DFT results

## free-standing HfO₂ slab (parent phase: polar orthorhombic Pca21, orientation: (110), cation layers: 4), polar axis [001], no adsorbates
r²SCAN+rVV10 results
remark: not checked against measurements; it may have no barrier to the lower form; only metastable
surface energy (mean of both faces): 2.0 J/m²
energy relative to the bulk monoclinic (P21/c) phase: 1175.9 meV per cation
energy above the lowest structure found for this film: 23 meV per cation
magnitude of the difference between its faces' vacuum levels: 0.00 eV

## free-standing Hf₀.₅Zr₀.₅O₂ slab (parent phase: non-polar orthorhombic Pbcn, orientation: (100), cation layers: 4), indexing cell: 4.9 × 5.7 × 5.2 Å, cation order: alternating Hf/Zr planes, adsorbates: none
HSE06 on r²SCAN+rVV10 geometries results
remark: not checked against measurements; it may have no barrier to the lower form; only metastable
surface energy (mean of both faces): 1.9 J/m²
energy relative to the bulk monoclinic (P21/c) phase: 953.6 meV per cation
magnitude of the difference between its faces' vacuum levels: 0.00 eV

## unsupported 6-cation-layer slab model of the rutile (P42/mnm) GeO₂ (101) surface, 2×1 cell of area 46 Å², 2 O on each side replaced one-for-one with NH
r²SCAN+rVV10 results
remark: not checked against measurements
surface energy (mean of both faces, relative to the crystal and free NH3 and H2O at 0 K): 1.9 J/m²
energy relative to the bulk rutile (P42/mnm) phase and free NH3 and H2O at 0 K: 462.1 meV per cation
energy change from the bare film (per O replaced by NH, taking up NH3 and giving off H2O, negative if favorable): -0.212 eV

## substrate-free (001) film of beta-Ga₂O₃ (C2/m) made up of 6 cationic layers, indexed using lattice parameters 12.2, 3.0 and 5.8 Å, applied biaxial strain of -2%, nothing adsorbed
LDA on r²SCAN+rVV10 geometries results
remark: not checked against measurements
surface energy (mean of both faces, relative to the equally strained crystal): 1.7 J/m²
energy relative to the bulk β (C2/m) phase without strain: 324.5 meV per cation

## Co (P63/mmc), (40-41) surface, unreconstructed, terrace ending in a close pair of planes, vicinal to (10-10), second lowest-energy edge termination in PBEsol, whose least coordinated atom is Co with 6 neighbours
LDA on rescaled PBEsol geometries results
remark: not checked against measurements
surface energy: 3.2 J/m²
experiment: Co (phase not stated): mean surface energy 2.282 J/m² (high temperature, printed temperature unit doubtful)

## unsupported 6-cation-layer slab model of the rutile (P42/mnm) SnO₂ (100) surface, 2×1 supercell, 1 × (O adsorbed as peroxide) per 30 Å² cell on each surface
LDA on r²SCAN+rVV10 geometries results
remark: not checked against measurements
surface energy (mean of both faces, relative to the crystal and free O2 at 0 K): 2.0 J/m²
energy relative to the bulk rutile (P42/mnm) phase and free O2 at 0 K: 628.6 meV per cation
energy change from the bare film (per O added as a peroxide, taking up O2, negative if favorable): 0.856 eV
magnitude of the difference between its faces' vacuum levels: 0.02 eV